Simulation summary

CH3 coadsorbed with EtCp on Ru(0001) (EtCp preadsorbed at 1.9 nm⁻²), slab cell with a surface area of 1.59 nm² | optB88-vdW//rev-vdW-DF2 (remark: the same calculation in rev-vdW-DF2 missed its lab check on clean surfaces; the clean surface's cell may differ in width) | E_ads − E_ads(clean surface), positive if weaker 0.20 eV